isolated Sb adatom on an unsupported hBN monolayer by HSE06 -> charge state with the lowest formation energy at midgap EF 0.00 e, most positive stable charge state 1 e, minimum stable charge state -1 e
gaseous SnH(vinyl), name: hydrido(vinyl)tin by binary-encounter-Bethe (BEB) theory on Hartree-Fock orbitals with an ωB97M-V threshold (remark: not checked against measurements) -> peak total electron-impact ionisation cross-section 9.96 Å², electron energy at the ionization cross section maximum 58 eV
gas-phase dissociative ionization e⁻ + SbCl2(OMe) → SbCl(OMe)⁺ + Cl + 2 e⁻ by r2SCAN-D4//ωB97X-D3(BJ) (remark: not checked against measurements) -> thermochemical threshold Eth(0 K) 11.17 eV
Ti(CH3C(CH2)CH3)(N(CH3)2)2Cl adsorbed on Al-terminated Al3Ti(110) by rev-vdW-DF2 (remark: this method missed its lab check) -> formation energy relative to Ti(s), CH4(g), NH3(g), HCl(g) and H2(g) 2.59 eV
borophosphosilicate glass (Si28B6P4O75, B:P:Si = 3:2:14), reaction Si-O + H2 → Si-H + H-O of one molecule with one Si-O bond, a single typical 1.61 Å bond between the attacked Si (bound to 4 O) and the leaving O (bound to 2 Si, bond angle 137°) by PBE0-D3(BJ) on r2SCAN+rVV10 geometries (remark: not checked against measurements; the glass is a bond-switching model) -> insertion energy of the intact molecule from the gas phase to a site beside the bond in the empty glass 0.00 eV
the reaction C2H5* → CH3CH* + H* on Rh(211) by RPBE//rev-vdW-DF2 (remark: not checked against measurements) -> reaction energy with each species adsorbed separately -0.16 eV
SiFI* dissociation to SiI* + F* over the hexagonal MoSi2(10-11) surface with Si termination by optB88-vdW//rev-vdW-DF2 (remark: not checked against measurements; the surface itself rearranges) -> reaction energy with each species adsorbed separately -0.02 eV
single-layer GeS with the SnS-type structure, -2% uniaxial armchair strain, no in-plane Poisson relaxation, optimization started from the polar phase by r2SCAN+rVV10 (remark: not checked against measurements) -> shortest Ge–S bond length for 5-coordinate Ge 2.40 Å, largest Ge–S interatomic distance for Ge with 5 neighbours 3.40 Å
substitutional nitrogen impurity (N_O) in amorphous In-Ga-Zn-O of composition In:Ga:Zn = 5:1:3, O site originally coordinated by two Zn at 1.91 and 1.98 Å and two In at 2.16 and 2.23 Å by r²SCAN (remark: a learned potential made the glass; not checked against measurements, and a related check on crystals missed; one site in one model) -> charge-state transition level (+1/-1) referenced to the VBM 0.34 eV
NH2/NH-terminated β-Si3N4(0001) (6.0 NH2 nm⁻², 6.0 NH nm⁻²), band of the symmetric N-H stretch of weakly hydrogen-bonded NH2 bonded to Si (5 modes per cell) at the reacting site before the step Mo(CO)6 → Mo(CO)5* + CO, cell covering 1.5 square nanometres by PBEsol (remark: not checked against measurements; rough, from few k-points) -> in-plane IR intensity per cell (x + y) 1200 km/mol
amorphous InGaZnO4, Zn atom (bonded to 4 O; 3.27 Å from the defect) at an O vacancy (charge +2; the missing O was bonded to 1 In and 3 Zn; nearest metals Zn at 2.2 Å, In at 2.2 Å, Zn at 2.4 Å, Zn at 2.5 Å and Zn at 3.3 Å) by HSE06 on r2SCAN geometries (remark: such values missed their lab check; a learned potential made the glass) -> ⁶⁷Zn quadrupolar coupling constant C_Q 10.4 MHz
gaseous MoO(OEt), name: ethoxooxomolybdenum by ωB97M-V//ωB97X-D3(BJ) -> ground-state multiplicity 4
amorphous In-Ga-Zn oxide (In:Ga:Zn = 1:2:1), O atom (bonded to 2 In and 1 Ga at 1.83 to 2.09 Å), defect-free, quenched sample 1 by r2SCAN with semicore states (remark: such values missed their lab check; a learned potential made the glass) -> oxygen-17 quadrupolar coupling C_Q 5.21 MHz
Si(001)-2×1 surface without adsorbates, band of the symmetric stretch of H bonded to two Si (one mode per cell) at the reacting site after the step Si2H6(g) → Si2H5* + H* (at the two atoms of one dimer (bare Si and bare Si)), cell covering 2.4 square nanometres by rev-vdW-DF2 (remark: the product may have lower forms) -> harmonic vibrational frequency 945 cm⁻¹
CF2 adsorbed on bare Mo(110), coverage 0.89 per nm², intact by r2SCAN+rVV10 (remark: at best metastable, as a reacted form is lower in r2SCAN+rVV10) -> total Bader charge summed over the adsorbate atoms, net of nuclear charge -0.90 e, work function shift upon adsorption 0.03 eV
substitutional Cl on the O site in freestanding SnO monolayer by dielectric-dependent range-separated hybrid r2SCAN (remark: the same atoms are lower as another defect; such values missed their lab check) -> charge-state transition level (+1/0) referenced to the VBM 3.05 eV, charge-state transition level (+1/0) under the CBM 2.57 eV, vacuum-referenced (+1/0) charge transition level -4.01 eV, charge-state transition level (0/-1) referenced to the VBM 3.58 eV, charge-state transition level (0/-1) under the CBM 2.04 eV, vacuum-referenced (0/-1) charge transition level -3.47 eV
clean TiSi2(001) with the C54 structure, inhibitor layer of acetic acid (bound by AcOH → C2H3O2* + H*), surface cell area 1.57 nm², 0.6 molecules nm⁻² by r2SCAN+rVV10 (remark: the slab has a lower form) -> fractional surface coverage by the molecules' van der Waals spheres 0.15, diameter of the largest opening between the molecules 8.4 Å, mean vertical distance from the surface to the molecules' topmost atoms 3.6 Å
AlCl3 adsorbed at the a-HfO2 surface with an F density of 6.7 per nm², molecular adsorption, coverage 0.84 nm⁻² by ωB97M-V//r2SCAN+rVV10 (remark: not checked against measurements; one small patch, and a learned potential made the glass; the surface is metastable, as it has a lower form) -> Ead referenced to 0.5 Al2Cl6 -1.61 eV
gas-phase reaction ReF2 → ReF + F by r2SCAN-D4//PBE0-D3(BJ) (remark: a ground state's spin is unsure) -> bond-breaking enthalpy at 298 K 576.9 kJ mol⁻¹
cubic La4RuCd (space group F-43m), geometry optimized at the r²SCAN level by r2SCAN with spin–orbit coupling + Boltzmann transport with a constant mean free path (remark: the same calculation in r2SCAN missed its lab check) -> ordinary RH (295 K, B → 0) -1.57 ×10⁻¹⁰ m³/C
surface decomposition of Si3H8* to SiH3SiH2SiH2* + H* on the Si termination of Mo3Si(110) by harmonic transition-state theory on RPBE//rev-vdW-DF2 (remark: an adsorbate has partly split; it probably has a faster way to split) -> log10 of the reverse rate constant in s⁻¹ at 300 °C, per site at unit coverages 11.6
aqueous [Bi(OH)3(H2O)], seesaw, singlet by ωB97M-V/SMD//B3LYP-D4 with 12 explicit outer waters -> total outer-water charge (IAO) -0.19 e
solid Zn2(C5H15N2Si)2(Et)2 (C5H15N2Si has SMILES CN(C)[N-][Si](C)(C)C), molecular crystal, space group P-1, 1 formula unit per primitive cell, an ordered model of a disordered crystal by rev-vdW-DF2 -> ρ_calc 1.322 g/cc
Ru(0001), with a quarter layer of O in hcp hollows (2×2), surface O atom (bonded to 3 Ru, and to Al of the adsorbate; 0.1 Å above the adsorbate-free surface's top heavy atom) beside intact adsorbed AlMe3, coverage 0.99 per nm² by PBEsol ΔSCF on r2SCAN+rVV10 geometries (remark: its lab check passed, but had no case like this; partly dissociated, with a bond stretched by over 18%; at best metastable, as a reacted form is lower) -> O 1s core-level binding energy relative to EF (calibrated against one experimental peak) 530.97 eV
a 3-layer stack of InSe in AbbA BccB CaaC stacking, sites lettered from the bottom, anions in capitals by optB86b-vdW (remark: not checked against measurements) -> electrostatic potential offset of layer 2 relative to layer 1 (averaged over each layer's atoms, layers labelled from the bottom) 8.8 mV, electrostatic potential offset of layer 3 relative to layer 2 (averaged over each layer's atoms, layers labelled from the bottom) -25.9 mV
NH2-terminated α-cristobalite SiO2(101) (4.9 NH2/nm²), band of the N-C stretch of CH2 bonded to C and N (mixed with the N-C stretch of CH3 bonded to N; skeletal bend at Hf bonded to five N; 2 modes per cell) at the reacting site after the step N-H* + Hf(NEtMe)4 → N-Hf(NEtMe)3* + HNEtMe, cell covering 1.6 square nanometres by rev-vdW-DF2 (remark: such values missed their lab check in r2SCAN+rVV10; one of several forms of this termination; the product may have lower forms) -> intensity-weighted mean harmonic frequency 1145 cm⁻¹
fluorinated monoclinic ZrO2(-111) surface at a F coverage of 18.0 nm⁻², reaction Zr* + 4 F* + HCl(g) → Zr vacancy + ZrF3Cl(g) + HF(g) at a top Zr atom (originally bonded to already come out onto the surface, 6.4 Å from its site, and has 6 F), restructured surface, 1.33 nm² supercell by RPBE//r2SCAN+rVV10 (remark: r2SCAN+rVV10 missed its lab check on which materials etch; the surface has many rebuilt forms, and lower ones may exist; the surface is metastable, as it has a lower form) -> total reaction energy per atom removed 1.13 eV
gaseous CoI3, name: cobalt triiodide by ωB97X-D3(BJ) -> Co–I interatomic distance (central atom to ligand) 2.405 Å, I–Co–I angle 120 °
the reaction AlH2Br* → AlHBr* + H* on Al/Sc-terminated Al3Sc(111) by rev-vdW-DF2 (remark: this method puts whole depositions too far uphill) -> reaction energy with each species adsorbed separately -0.48 eV
gaseous AlEt3⁺, doublet, cation of: triethylaluminium by ωB97X-D3(BJ) -> zero-point vibrational energy (ZPVE) 5.258 eV
amorphous WO3 with 4.1 OH per nm² (a model of tungsten's native oxide), reaction O-H* + MoO2(acac)2 → O-MoO(OH)(acac)2* (MoO2(acac)2 = bis(acetylacetonato)dioxomolybdenum), 1.46 nm² cell, gas at 10 Pa by transition-state theory on ωB97M-V//r2SCAN+rVV10 (remark: r2SCAN+rVV10 missed its lab check on sticking probabilities; a lower path may exist; one patch of a glass that a learned potential made; with estimated vibrations) -> log10 k_fwd (k_fwd in s⁻¹, adsorbed reactant) at 250 °C 3.0
the reaction (Cp)* → cyclo[CCHCHCHCH]* + H* on Ir(211) by rev-vdW-DF2 (remark: not checked against measurements) -> reaction energy with each species adsorbed separately 0.11 eV